Within r²SCAN, Pb₂MgIrO₆ (space group C2/m) (remark: with spin-orbit coupling) is found to have a signed distance to the hull of all other phases (positive above) of 58 meV atom⁻¹.

Within r2SCAN+rVV10, Ge₂Si₃Se₅ (space group Pnma) is found to have a total magnetic moment per atom of 0.0 μB/atom.